crystal & space group & case & functional & result \\
\hline
La2SnTe & C2/c & - & RPBE & E_ad of H using RPBE -0.03 eV \\
PbTe2 & I4/mcm & - & DFT-PBEsol & compression modulus 44 GPa \\
AgMg₂AlSe₄ & #121 & start: HSE06 & G₀W₀@HSE06 with spin-orbit coupling & computed bandgap 3.65 eV \\
ZnIn₂SnO₆ & #146 & (011̄2) facet & r2SCAN+rVV10 & surface energy σ 1.58 J/m² \\